First-principles data

According to PBE+D3, rutile SnO2 (P42/mnm) (-1% uniaxial strain along [100]) has a harmonic mean of the directional hole effective masses of 1.611 m₀.

At the EAM (force field) level, NiPtCoFe (Pmmm) (-2% [010] uniaxial strain) shows a mean atomic volume of 11.7 Å³ per atom.